- Cu3Au-type Ir3Nb (111), 9.1-Å-thick slab: PBE avg. NN distance rNN 2.665 angstrom, vertical distance between the film's topmost and bottommost nuclei 6.680 angstrom, minimum interatomic distance 2.628 angstrom